{"compound": "Ca-doped antipolar orthorhombic Pbca Hf0.5Zr0.5O2 with 6.25% Ca on the cation sites and 3.12% charge-compensating O vacancies on the O sites", "system": "on a (001) polar-phase template at -2% epitaxial strain, in its own energetically favored orientation, one Hf15Zr15Ca2O62 quasirandom configuration", "method": "r2SCAN+rVV10", "remark": "not checked against measurements", "theoretical band gap (counting any defect levels) [eV]": 4.17}
{"compound": "m-ZrO2(-111) fluorinated to 18.0 F per nm²", "system": "ligand transfer F* + SiCl4 → Cl* + SiFCl3, which hands Cl to a top Zr atom (originally bonded to 5 F and 3 O; already with 2 Cl in place of as many F), lateral cell area of 1.33 nm²", "method": "r2SCAN+rVV10", "remark": "the saddle may be that of another motion; the starting surface has a lower form; the surface is metastable, as it has a lower form", "zero-point correction to the activation barrier (from the adsorbed state) [eV]": 0.02, "zero-point correction to the transition-state energy (relative to the separated reactants) [eV]": 0.03}
{"compound": "amorphous In-Ga-O with In:Ga = 1:5", "system": "O atom (bonded to 3 Ga; 2.88 Å from the defect) at an O vacancy holding two H (charge +2; as one H on metal and a hydroxyl; the missing O was bonded to 3 Ga; nearest metals Ga at 1.8 Å, Ga at 2.1 Å, Ga at 2.1 Å, Ga at 3.1 Å and Ga at 3.6 Å)", "method": "DFT-r2SCAN", "remark": "such values missed their lab check; a learned potential made the glass", "quadrupole coupling C_Q of ¹⁷O [MHz]": 5.44, "field-gradient asymmetry η": 0.18}
{"compound": "a-In–Ga–Zn–O with cation ratio In:Ga:Zn = 2:3:1", "system": "O atom (neighbours Ga at 1.80 Å (which has 4 O), Ga at 1.89 Å (4 O), Zn at 2.14 Å (5 O)), undefected host, quenched structure no. 7, broadening width 1 eV, energies corrected to reproduce the experimental peak in ZnO", "method": "LAK with a full core hole on r2SCAN geometries", "remark": "such values missed their lab check; a learned potential made the glass", "onset of the O K-edge absorption (where the cross-section reaches 0.25 Mb) [eV]": 532.14, "centroid of the O K-edge absorption (over 528 to 548 eV) [eV]": 538.57, "peak energy of the O K-edge absorption (1st of 3 peaks) [eV]": 534.4, "peak energy of the O K-edge absorption (2nd of 3 peaks) [eV]": 537.5, "peak energy of the O K-edge absorption (3rd of 3 peaks) [eV]": 545.2}
{"compound": "amorphous In-Zn-O with In:Zn = 1:3", "system": "Zn atom (neighbours O at 1.98, 1.99 and 2.08 Å; H at 1.58 Å; nearest metal Zn at 3.00 Å; 1.58 Å from the defect) at an O vacancy holding one H (charge -1; as H on metal; the missing O was bonded to 2 In and 2 Zn; nearest metals Zn at 2.1 Å, In at 2.2 Å, In at 2.3 Å, Zn at 2.8 Å and Zn at 3.0 Å)", "method": "HSE06 ΔSCF on r2SCAN geometries", "remark": "not checked against measurements; a learned potential made the glass; it may ionize in a larger cell; metals trap two of the electrons, and in HSE06 such forms are almost never as stable as charge +1; without the cell's charged background, about 0.2 eV higher per unit of positive charge", "core-level Zn 2p binding-energy shift (relative to its element's mean in the defect-free film) [eV]": 0.03}
{"compound": "fluorinated (111)-oriented bixbyite In2O3 surface with 3.4 μ-F per nm²", "system": "F atom (in F5Mo; bonded to Mo, and to In of the surface; F-Mo 1.95 Å, F-surface In 2.23 Å) of reacted MoF6 (split into F5MoO (with O from the slab, on In) and F (on In)), 0.56 nm⁻² coverage", "method": "PBEsol ΔSCF on r2SCAN+rVV10 geometries", "remark": "not checked against measurements; other products may be lower", "core-level F 1s binding-energy shift (relative to F bonded to Mo in gaseous MoF6) [eV]": -1.91}
{"compound": "SiGe (F-43m) with Cd on 6.25% of the Ge sites (1.5×10²¹ cm⁻³)", "system": "ordered alloy, periodic array of neutral dopants, at the undoped r2SCAN lattice, no spin-orbit coupling", "method": "LAK on r2SCAN geometries", "remark": "not checked against measurements", "shift of the valence band edge on doping (aligned at the host's cores) [eV]": 0.540, "spectral weight kept by the valence band edge [%]": 71, "share of the valence band edge on Cd [%]": 12, "shift of the conduction band edge on doping (aligned at the host's cores) [eV]": 0.174, "spectral weight kept by the conduction band edge [%]": 95, "share of the conduction band edge on Cd [%]": 2.6}
{"compound": "amorphous SiO2 with free OH (rearranged, 0.7 HF adsorbed per nm²)", "system": "lateral cell area of 1.45 nm²", "method": "r2SCAN+rVV10", "remark": "a rebuilt layer, which a real surface needn't reach; one patch of a glass that a learned potential made", "mean Bader charge before the modification (surface Si bonded to 1 F of the added atoms) [e]": 3.35, "mean Bader charge after the modification (surface Si bonded to 1 F of the added atoms) [e]": 3.36, "mean length of the intact back bonds to O before the modification (surface Si bonded to 1 F of the added atoms) [Å]": 1.624, "mean length of the intact back bonds to O after the modification (surface Si bonded to 1 F of the added atoms) [Å]": 1.616}
{"compound": "first transition state in the aqueous cleavage of the Ge-Ge bond of GeH2(OH)-GeH3 (a cluster model of germanium) by water (helped by NH3)", "system": "3 further explicit waters, etchant at 1 mol/L, associative path; at this point: Ge-O forms and H transfer", "method": "B3LYP-D4/C-PCM", "Ge-Ge distance (bond to the leaving group) [Å]": 2.431, "magnitude of the imaginary frequency [cm-1]": 772, "Ge-O distance (forming bond) [Å]": 2.406, "angle between the forming bond and the bond to the leaving group [degrees]": 84}
{"compound": "polar Pca2₁ phase of HfO2 with 12.5 cat.% Al and 6.25 cat.% W", "system": "no applied stress, one quasirandom Hf26Al4W2O64 supercell, single-domain homogeneous reversal, Pbcm-mediated, O crossing from one side of the cation planes to the other", "method": "r2SCAN+rVV10", "volume per cation site (at the transition state) [Å³]": 31.56, "theoretical band gap (at the transition state) [eV]": 2.24}
{"compound": "aqueous cleavage of the Si-O bond in Si(OH)F2-OH by H2O with help from H3PO4", "system": "associative pathway, 3 additional explicit waters, etchant concentration 1 mol/L", "method": "r2SCAN-D4/SMD//B3LYP-D4", "remark": "this method missed its lab check; in ωB97M-V/SMD it lies below a neighboring minimum, so is no barrier from that side", "Gibbs energy of the third transition state relative to the separated reactants (H transfer, 25 °C) [kJ/mol]": 14.9}
{"compound": "single Cu adatom at a close-packed step on vicinal Pt(100)", "method": "r2SCAN+rVV10", "remark": "the program warned about an electronic state", "energy at the step's foot relative to the terrace [eV]": -0.137}